Q: What does harmonic transition-state theory on RPBE//rev-vdW-DF2 give for the reaction N2H4* + O* → NH2NH* + OH* on Mo(110) precovered with 10.7 O per nm² (1.12 nm² cell) (remark: the layer has a lower arrangement that the search missed; the layer rearranges into a higher form than its reference, and a lower one may exist)?
A: The base-10 logarithm of the per-site forward rate constant in s⁻¹ at 200 °C and unit coverages is -3.1, the base-10 logarithm of the per-site forward rate constant in s⁻¹ at 300 °C and unit coverages is -0.4, the base-10 logarithm of the per-site forward rate constant in s⁻¹ at 400 °C and unit coverages is 1.6 and the log₁₀(k_−1/s⁻¹), reverse step, per site with θ = 1 for each reacting adsorbate, T = 300 °C is -1.2.

Task: estimate the r²SCAN result for oxygen atom at a regular site near the amorphous HfO2/amorphous InGa3Zn2O8 interface (0.1 Å into the amorphous HfO2 from interface 2, total charge +1, reaction: O-H → H on another O, sought towards the channel's middle) (remark: one path at one site in one model; only H's modes are counted; not checked against measurements).
Answer: ZPE correction to Ea,fwd with ordinary hydrogen (protium) -0.135 eV, zero-point correction to the forward migration or reaction barrier for ²H -0.095 eV, zero-point shift of the backward barrier, protium -0.141 eV, change in reverse barrier height due to zero-point energy, D case -0.100 eV, zero-point energy contribution to ΔE of reaction, with hydrogen 0.007 eV and ZPE correction to the reaction energy (D) 0.005 eV

Task: estimate the CCSD(T)//PBE0-D3(BJ) result for the gas-phase reaction Ru(EtCp)Me(CO)2 → RuMe(CO)2 + EtCp (remark: not checked against measurements).
Answer: bond dissociation energy at 298 K (as an enthalpy) 446.6 kJ mol⁻¹

Q: What does rev-vdW-DF2 give for the fragmentation of adsorbed CHNH into CH and NH adspecies on Si-terminated t-MoSi2(112) (remark: this method missed its lab check)?
A: The activation energy from the adsorbed reactant is 0.73 eV.

Task: estimate the ωB97X-D3(BJ) result for the transition state of the gas-phase reaction Si(CH3)2(N(CH3)2)2 + Si(OH)2(OSiH3)2 → Si(CH3)2(N(CH3)2)(OSi(OH)(OSiH3)2) + HN(CH3)2 (singlet path; second reactant: a molecular model of a geminal silanol; surface modeled: silica).
Answer: H-N distance (forming bond) 1.04 Å and Mayer bond order of the incipient H···N bond 0.86

Task: estimate the PBE0-D3(BJ) result for the gas-phase reaction Ru(EtCp)Et(CO)2 + H2 → Ru(EtCp)H(CO)2 + C2H6 (remark: not checked against measurements; oxidative addition wasn't searched).
Answer: ΔH‡ (298 K), one step, relative to separated reactants 179.4 kJ mol⁻¹ and ΔS^‡ of the elementary step at 298 K and 1 bar, vs. separated reactants -107 J/(mol K)

Task: estimate the binary-encounter-Bethe (BEB) theory on Hartree-Fock orbitals with an ωB97M-V threshold result for gaseous Ti(NMe2)2(OH)2 (name: bis(dimethylamido)dihydroxotitanium) (remark: not checked against measurements; Hartree-Fock's electronic state may differ from DFT's).
Answer: total EI cross section (8 eV) 0.00653 Å², total EI cross section (10 eV) 0.442 Å², total EI cross section (12 eV) 1.06 Å², total EI cross section (15 eV) 2.58 Å², total EI cross section (20 eV) 6.94 Å² and total EI cross section (30 eV) 14.0 Å²

Q: What does DD-PBE0 on r2SCAN geometries give for an extra Ge atom in amorphous Al2O3 (charge +2, mean over cells) (remark: not checked against measurements; a learned potential made the glass; a lower path may be missing; a saddle is unconfirmed)?
A: The barrier to diffuse 10 Å from its lowest-energy site is 3.56 eV.

Task: estimate the RPBE + Boltzmann transport result for tetragonal Pd2CaP2 [I4/mmm, #139] (remark: the same calculation in r2SCAN missed its lab check).
Answer: electron-phonon resistivity at 373 K along [100] 42.9 micro-ohm cm, ρc(373 K), phonon-limited 16.3 micro-ohm cm and direction-averaged phonon-limited resistivity at 373 K 27.8 micro-ohm cm

Task: estimate the r²SCAN result for an O atom (bonded to 3 Ga; 3.09 Å from the defect) at an O vacancy holding one H (charge -1; as H on metal; the missing O was bonded to 2 In, 1 Ga and 1 Zn; nearest metals In at 1.3 Å, In at 2.1 Å, Ga at 2.3 Å, Zn at 2.7 Å and Ga at 3.4 Å) in a-InGaZnO4 (cooling rate 3 K/ps) (remark: such values missed their lab check; a learned potential made the glass; metals trap two of the electrons, and in HSE06 such forms are almost never as stable as charge +1).
Answer: ¹⁷O quadrupole coupling constant (C_Q) 3.71 MHz and quadrupole asymmetry parameter η 0.71

Task: estimate the LDA result for t-phase Hf0.5Zr0.5O2 (P42/nmc) with 6.25% Gd (cation-site basis) and 1.56% compensating O vacancies (O-site basis) (0% biaxial strain relative to the polar phase's (111) plane, lowest-energy orientation for this phase, one Hf15Zr15Gd2O63 SQS cell) (remark: the same calculation in r2SCAN+rVV10 missed its lab check; the tetragonal cell is distorted, and is tetragonal only on average).
Answer: mean static dielectric constant at fixed strain 34.5, clamped static out-of-plane κ for a fourfold axis about 55° to the film normal 34.5, minimum principal value of the static relative permittivity tensor at fixed strain 24.3, second-largest principal static permittivity at constant strain 34.2 and ε_max^S (static, largest principal value) 45.0

Task: estimate the optB88-vdW//r2SCAN+rVV10 result for the reaction O-[C6H12BO2]* + MoO2Cl2 → O-MoOCl2(O[C6H12BO2])* at a full inhibitor layer of pinacolborane (bound by HBpin + H* → BC6H12O2* + H2; 2.8 per nm²), less one molecule per cell, on amorphous SiO2 surface with an OH density of 4.1 nm⁻² (slab cell with a surface area of 1.45 nm²) (remark: not checked against measurements; one patch of a glass that a learned potential made; the slab has a lower form).
Answer: ETS − E(separated reactants) 0.82 eV, activation barrier relative to the adsorbed state 1.60 eV and energy change of reaction from isolated reactants to adsorbed products -0.23 eV

Task: estimate the r²SCAN result for the fcc Rh Σ3 [1-10] ATGB with (441)/(225) planes.
Answer: min. Rh-Rh interatomic distance, d_min 2.57 Å

Task: estimate the r2SCAN+rVV10 result for the band of the symmetric N-H stretch of NH2 bonded to Si (4 modes per cell) at the reacting site before the step N-H* + HfCl4 → N-HfCl3* + HCl on Si(100)-(2×1) surface made up of H–Si–Si–NH2 dimers with all NH2 groups on one side of the row (A_cell = 1.2 nm²).
Answer: average length of the stretching bonds 1.014 Å and Cartesian force constant of the bonded pair projected onto the bond axis 41.3 eV/Å²

Task: estimate the HSE result for near-interface N vacancy in Si2N2O/Si(001) (interface 2, depth 0.7 Å into a-Si2N2O, 3 silicon neighbors) (remark: one site in one model; a metastable level; the defect moves or rebonds away from this site; this method missed its lab check).
Answer: E − Ev of Si for the vertical -1 → 0 transition 0.69 eV, relaxation energy after the vertical transition from charge -1 to 0 0.32 eV and mass-weighted displacement ΔQ between charge states 0 and -1 2.4 amu^½ Å

Q: What does HSE06-D3(BJ)//r2SCAN+rVV10 give for the ligand transfer Cl* + BBr3 → Br* + BClBr2, which hands Br to a top Hf atom (originally bonded to 4 O and 3 Cl) on m-HfO2(-111) chlorinated to 9.2 Cl per nm² (A = 1.31 nm² per surface cell) (remark: r2SCAN+rVV10 missed its lab check on barriers; a far lower form of the product probably exists; a lower path may exist; includes the strain of a crowded layer)?
A: The reverse barrier from the adsorbed products is 1.50 eV.

Task: estimate the DLPNO-CCSD(T)/CBS//B3LYP-D4 plus ωB97M-V/SMD solvation result for the acidic hydrolysis of PH(O)(OCH2CH3)-OCH2CH3 at the P-O bond by H3O⁺ in aqueous solution (3 additional explicit water molecules, 1 M etchant, associative mechanism) (remark: this method missed its lab check; a structure keeps a stray imaginary mode; probably too high, as the hydronium must stay beside the bond).
Answer: product-complex free energy at 25 °C, referenced to the free reactants 21.8 kJ mol⁻¹

Task: estimate the r²SCAN result for an In atom (bonded to 6 O; 2.98 Å from the defect) at an O vacancy holding two H (charge 0; as two H on metals; the missing O was bonded to 2 In and 1 Zn; nearest metals Zn at 1.9 Å, In at 2.0 Å, In at 2.1 Å, In at 3.1 Å and In at 3.4 Å) in amorphous oxide of In and Zn in the atomic ratio 1:1 (remark: such values missed their lab check, which had only other elements; a learned potential made the glass; includes a lasting rearrangement of the glass).
Answer: quadrupole coupling constant C_Q of ¹¹⁵In 103 MHz and quadrupole asymmetry parameter η 0.81

Q: What does r2SCAN+rVV10//rev-vdW-DF2 give for Al(CH2CHCH2)Cl2 adsorbed on NiAl(110) exposing both Al and Ni atoms (remark: the same calculation in rev-vdW-DF2 missed its lab check)?
A: The adsorption energy E_ads (negative = bound) is -2.07 eV and the ΔEf [Al(s), CH4(g), HCl(g), H2(g) reference] is -0.53 eV.

Task: estimate the HSE result for gallium on the molybdenum site in 2H-MoS2 (remark: not checked against measurements).
Answer: 0–0 transition energy for electron capture starting from charge state 0 1.02 eV, Franck–Condon relaxation energy on electron trapping by the 0 charge state 0.02 eV, emission peak energy for radiative electron capture in charge state 0 0.99 eV and photoluminescence linewidth at 300 K for recombination of a conduction-band electron with the defect in charge state 0 0.08 eV

Task: estimate the r2SCAN-D4/SMD//B3LYP-D4 result for H3O⁺-assisted HF attack on SiH2(NH2)–NHSiH3 (molecular model of hydrogen-rich SiN_x or polysilazane) in water with cleavage of the Si–N bond (3 more waters included explicitly, 1 mol dm⁻³ etchant with its components already associated, proceeds associatively) (remark: this method missed its lab check).
Answer: ΔG(separated reactants → adduct Int4) at 25 °C -76.5 kJ mol⁻¹ and product-complex free energy at 25 °C, referenced to the free reactants -109.0 kJ mol⁻¹

Task: estimate the r2SCAN+rVV10 result for the reaction SiMe2(nOct)(NMe2) → C12H28NSi* + H* (by C-H scission; SiMe2(nOct)(NMe2) = (dimethylamino)dimethyl(octyl)silane) on Cu(111) (clean surface) (slab cell with a surface area of 1.48 nm²) (remark: this method missed its lab check on barriers; crowded by its periodic images).
Answer: activation barrier relative to the adsorbed state 1.18 eV and ETS − E(separated reactants) -0.64 eV

Task: estimate the RPBE result for hexagonal Rh3Nb [P63/mmc, #194].
Answer: a-axis length 5.5714 Å and lattice parameter c 4.4607 Å

Q: What does r2SCAN+rVV10 give for a near-interface sulfur vacancy in the hBN/monolayer MoS2 heterostructure (1.5 Å into the monolayer MoS2 from interface 1, total charge 0, reaction: the S vacancy + H2 → 2 H on its cations) (remark: one path at one site in one model; may include a change elsewhere in the stack; not checked against measurements)?
A: The energy of the initial state with respect to the neutral site plus free H2 is 0.29 eV and the final-state energy relative to the isolated neutral site and gas-phase H2 is -0.29 eV.

Task: estimate the r²SCAN result for amorphous gallium zinc oxide (1:1 Ga:Zn) with one O replaced by N (charge +1, as N bonded to an O, with O bonded to Ga at 1.90 Å, and N bonded to Ga at 1.91 Å, Ga at 1.92 Å, Zn at 1.98 Å) (remark: a learned potential made the glass).
Answer: oxygen–nitrogen bond length 1.517 Å, wavenumber of the highest harmonic normal mode of the defect in a frozen host 778 cm^-1, Bader effective charge of that O -0.85 e and Bader effective charge of that N -0.92 e

Task: estimate the PBE0-D3(BJ) result for the gas-phase reaction Pt(CO)3(SMe2) → Pt(CO)3 + Me2S.
Answer: Pt-S internuclear distance to the outgoing ligand in the undissociated reactant 2.541 Å, total WMBO to the leaving ligand 0.17, relaxed force constant of the breaking bond 46 N/m, net Bader charge on the leaving group in the reactant 0.19 e and vertical bond dissociation energy, electronic energy only 84 kJ mol⁻¹

Q: What does r²SCAN give for an O atom (bonded to 2 In and 1 Ga; 2.78 Å from the defect) at interstitial H (charge +1; as a hydroxyl; nearest metals Ga at 2.3 Å, Zn at 2.5 Å, In at 2.7 Å, Ga at 2.7 Å and Zn at 2.8 Å) in amorphous 2:1:1 indium-gallium-zinc oxide (remark: such values missed their lab check; a learned potential made the glass)?
A: The ¹⁷O quadrupole coupling constant (C_Q) is 5.37 MHz and the quadrupole asymmetry parameter η is 0.38.

Task: estimate the r²SCAN result for an O atom (bonded to 3 Ga and 1 Zn; 3.27 Å from the defect) at interstitial H (charge -1; as a hydroxyl; nearest metals Zn at 2.3 Å, Ga at 2.4 Å, Ga at 2.4 Å, In at 2.8 Å and In at 3.2 Å) in amorphous In-Ga-Zn oxide (In:Ga:Zn = 1:3:2) (remark: such values missed their lab check; a learned potential made the glass; metals trap two of the electrons, and in HSE06 such forms are almost never as stable as charge +1; includes a lasting rearrangement of the glass).
Answer: ¹⁷O quadrupole coupling constant (C_Q) -2.68 MHz and quadrupole asymmetry parameter η 0.41

Task: estimate the HSE result for an O vacancy near the interface in HfO2/SiO2/Si(001) (2.6 Å into the amorphous SiO2 from interface 3, the second interface of SiO2 with HfO2, at a site bonded to 1 Hf + 1 Si) (remark: one site in one model; shallow levels aren't counted).
Answer: equilibrium charge state at EF = E_VBM of Si 2 e and stable charge state at the Si CBM 0.00 e

Task: estimate the ωB97M-V//ωB97X-D3(BJ) result for the gas-phase dissociative electron attachment e⁻ + GeMe3(OiPr) → GeMe3 + OiPr⁻ (remark: not checked against measurements).
Answer: thermochemical reaction threshold ΔE(0 K) 2.33 eV

Q: What does PBE0-D3(BJ)//ωB97X-D3(BJ) give for the gas-phase dissociative ionization e⁻ + SnMe2(tBu) → SnMe2⁺ + tBu + 2 e⁻ (remark: not checked against measurements)?
A: The thermochemical reaction threshold ΔE(0 K) is 8.80 eV.

Q: What does GGA-PBEsol give for aluminum in an interstitial position in periclase (MgO) (at the energy minimum of the migration path) (remark: not checked against measurements)?
A: The triply degenerate eigenvalue of the elastic dipole tensor (q = +3, EF = Ev, > 0 for dilatation of the crystal) is 28.5 eV.